Calculations on CrXeF6 (P21/c) with HSE06 yield an electronic part of the relative permittivity (ε<sub>el</sub>) of 2.45, a refractive index of 1.57, an optical birefringence of 0.210, a below-bandgap Fresnel reflectance of 0.049 and a high-frequency polarizability α<sub>∞</sub> of 10.2 Å³ per formula unit. Calculations on monoclinic Bi<sub>3</sub>MnO<sub>7</sub> (#6) with r2SCAN+U and HSE06 yield an electronic part of the relative permittivity (ε<sub>el</sub>) of 7.02, a lattice contribution to the static dielectric constant of 22.1, a refractive index of 2.65, an optical birefringence of 0.091, a below-bandgap Fresnel reflectance of 0.204 and a high-frequency polarizability α<sub>∞</sub> of 24.3 Å³ per formula unit. Calculations on monoclinic MnN<sub>2</sub>Sr (#14) with HSE06 yield an electronic part of the relative permittivity (ε<sub>el</sub>) of 10.3, a refractive index of 3.21, an optical birefringence of 1.286, a below-bandgap Fresnel reflectance of 0.275 and a high-frequency polarizability α<sub>∞</sub> of 10.4 Å³ per formula unit. With HSE06, we obtain for TaCoGe (F-43m) an electronic part of the relative permittivity (ε<sub>el</sub>) of 17.1, a refractive index of 4.14, an optical birefringence of 0.000, a below-bandgap Fresnel reflectance of 0.373 and a high-frequency polarizability α<sub>∞</sub> of 9.14 Å³ per formula unit. Calculations on tetragonal Cl<sub>4</sub>KTl (#88) with r2SCAN and r2SCAN+rVV10 yield an electronic part of the relative permittivity (ε<sub>el</sub>) of 2.99, a lattice contribution to the static dielectric constant of 5.44, a refractive index of 1.73, an optical birefringence of 0.016, a below-bandgap Fresnel reflectance of 0.072 and a high-frequency polarizability α<sub>∞</sub> of 16.8 Å³ per formula unit. Calculations on CrTiMoO6 (P42nm) with HSE06 yield an electronic part of the relative permittivity (ε<sub>el</sub>) of 6.59, a refractive index of 2.57, an optical birefringence of 0.129, a below-bandgap Fresnel reflectance of 0.193 and a high-frequency polarizability α<sub>∞</sub> of 14.7 Å³ per formula unit. With r2SCAN, we obtain for triclinic KNdO<sub>8</sub>S<sub>2</sub> (#2) an electronic part of the relative permittivity (ε<sub>el</sub>) of 2.74, a lattice contribution to the static dielectric constant of 5.69, a refractive index of 1.66, an optical birefringence of 0.079, a below-bandgap Fresnel reflectance of 0.061 and a high-frequency polarizability α<sub>∞</sub> of 13.9 Å³ per formula unit. Calculations on rhombohedral boron carbide with r2SCAN yield an electronic part of the relative permittivity (ε<sub>el</sub>) of 7.84, a lattice contribution to the static dielectric constant of 0.90, a refractive index of 2.80, an optical birefringence of 0.282, a below-bandgap Fresnel reflectance of 0.224 and a high-frequency polarizability α<sub>∞</sub> of 6.12 Å³ per formula unit. Measurements on it find a refractive index of 3.231 (trigonal, at 589 nm). With r2SCAN, we obtain for orthorhombic B<sub>5</sub>BaF<sub>3</sub>O<sub>7</sub> (#36) an electronic part of the relative permittivity (ε<sub>el</sub>) of 2.32, a lattice contribution to the static dielectric constant of 2.50, a refractive index of 1.52, an optical birefringence of 0.110, a below-bandgap Fresnel reflectance of 0.043 and a high-frequency polarizability α<sub>∞</sub> of 13.9 Å³ per formula unit. Calculations on orthorhombic O<sub>5</sub>Sr<sub>2</sub>W (#62) with r2SCAN (remark: has imaginary modes) yield an electronic part of the relative permittivity (ε<sub>el</sub>) of 4.09, a refractive index of 2.02, an optical birefringence of 0.071, a below-bandgap Fresnel reflectance of 0.114, a high-frequency polarizability α<sub>∞</sub> of 13.3 Å³ per formula unit and a max. polar LO freq. of 874 1/cm. Calculations on triclinic ScSe<sub>2</sub> (#2) with r2SCAN and r2SCAN+rVV10 yield an electronic part of the relative permittivity (ε<sub>el</sub>) of 8.74, a lattice contribution to the static dielectric constant of 6.88, a refractive index of 2.96, an optical birefringence of 0.772, a below-bandgap Fresnel reflectance of 0.244 and a high-frequency polarizability α<sub>∞</sub> of 13.0 Å³ per formula unit. Calculations on cubic Cr<sub>4</sub>FeNiS<sub>8</sub> (#216) with HSE06 yield an electronic part of the relative permittivity (ε<sub>el</sub>) of 13.5, a refractive index of 3.68, an optical birefringence of 0.000, a below-bandgap Fresnel reflectance of 0.328 and a high-frequency polarizability α<sub>∞</sub> of 46.5 Å³ per formula unit. Calculations on KAlF4 (P4/mbm) with r2SCAN (remark: has imaginary modes) yield an electronic part of the relative permittivity (ε<sub>el</sub>) of 1.94, a refractive index of 1.39, an optical birefringence of 0.011, a below-bandgap Fresnel reflectance of 0.027, a high-frequency polarizability α<sub>∞</sub> of 4.43 Å³ per formula unit and a max. polar LO freq. of 768 1/cm. Calculations on laurionite-type lead hydroxyiodide with r2SCAN yield an electronic part of the relative permittivity (ε<sub>el</sub>) of 5.37, a lattice contribution to the static dielectric constant of 19.8, a refractive index of 2.32, an optical birefringence of 0.103, a below-bandgap Fresnel reflectance of 0.158 and a high-frequency polarizability α<sub>∞</sub> of 12.5 Å³ per formula unit. Calculations on monoclinic HfSe<sub>3</sub> (hafnium triselenide) (#11) with r2SCAN and r2SCAN+rVV10 yield an electronic part of the relative permittivity (ε<sub>el</sub>) of 9.28, a lattice contribution to the static dielectric constant of 3.31, a refractive index of 3.05, an optical birefringence of 0.987, a below-bandgap Fresnel reflectance of 0.256 and a high-frequency polarizability α<sub>∞</sub> of 16.5 Å³ per formula unit. Calculations on monoclinic VMoO<sub>5</sub> (vanadyl molybdate) (#8) with r2SCAN+U+rVV10 and HSE06 yield an electronic part of the relative permittivity (ε<sub>el</sub>) of 8.04, a lattice contribution to the static dielectric constant of 5.60, a refractive index of 2.84, an optical birefringence of 1.837, a below-bandgap Fresnel reflectance of 0.229 and a high-frequency polarizability α<sub>∞</sub> of 15.1 Å³ per formula unit. With r2SCAN and r2SCAN+rVV10, we obtain for trigonal MgMn<sub>2</sub>O<sub>8</sub> (#164) (remark: has imaginary modes) an electronic part of the relative permittivity (ε<sub>el</sub>) of 3.51, a refractive index of 1.87, an optical birefringence of 0.083, a below-bandgap Fresnel reflectance of 0.093, a high-frequency polarizability α<sub>∞</sub> of 15.6 Å³ per formula unit and a max. polar LO freq. of 1065 1/cm. With HSE06, we obtain for rhombohedral B<sub>2</sub>GeNiO<sub>6</sub> (#148) an electronic part of the relative permittivity (ε<sub>el</sub>) of 3.46, a refractive index of 1.86, an optical birefringence of 0.101, a below-bandgap Fresnel reflectance of 0.090 and a high-frequency polarizability α<sub>∞</sub> of 9.23 Å³ per formula unit. With r2SCAN, we obtain for CaSc2HfO6 (R3) an electronic part of the relative permittivity (ε<sub>el</sub>) of 4.09, a lattice contribution to the static dielectric constant of 12.6, a refractive index of 2.02, an optical birefringence of 0.063, a below-bandgap Fresnel reflectance of 0.115 and a high-frequency polarizability α<sub>∞</sub> of 15.1 Å³ per formula unit. With r2SCAN and r2SCAN+rVV10, we obtain for trigonal Ba<sub>3</sub>SSe<sub>2</sub> (#164) an electronic part of the relative permittivity (ε<sub>el</sub>) of 4.68, a lattice contribution to the static dielectric constant of 7.48, a refractive index of 2.16, an optical birefringence of 0.002, a below-bandgap Fresnel reflectance of 0.135 and a high-frequency polarizability α<sub>∞</sub> of 27.5 Å³ per formula unit. Calculations on zircon-type ScVO4 (I41/amd) with HSE06 yield an electronic part of the relative permittivity (ε<sub>el</sub>) of 4.31, a refractive index of 2.08, an optical birefringence of 0.171, a below-bandgap Fresnel reflectance of 0.122 and a high-frequency polarizability α<sub>∞</sub> of 8.80 Å³ per formula unit. Calculations on orthorhombic AuBaFSe (#67) with HSE06 yield an electronic part of the relative permittivity (ε<sub>el</sub>) of 5.05, a refractive index of 2.25, an optical birefringence of 0.382, a below-bandgap Fresnel reflectance of 0.147 and a high-frequency polarizability α<sub>∞</sub> of 13.0 Å³ per formula unit. Calculations on melanothallite (Cl<sub>2</sub>Cu<sub>2</sub>O) with r2SCAN and HSE06 yield an electronic part of the relative permittivity (ε<sub>el</sub>) of 3.91, a lattice contribution to the static dielectric constant of 1.92, a refractive index of 1.98, an optical birefringence of 0.086, a below-bandgap Fresnel reflectance of 0.108 and a high-frequency polarizability α<sub>∞</sub> of 10.4 Å³ per formula unit. With r2SCAN and r2SCAN+rVV10, we obtain for monoclinic Ba<sub>2</sub>Ca<sub>3</sub>Sb<sub>4</sub> (#14) an electronic part of the relative permittivity (ε<sub>el</sub>) of 11.2, a lattice contribution to the static dielectric constant of 8.32, a refractive index of 3.35, an optical birefringence of 0.363, a below-bandgap Fresnel reflectance of 0.292 and a high-frequency polarizability α<sub>∞</sub> of 56.1 Å³ per formula unit.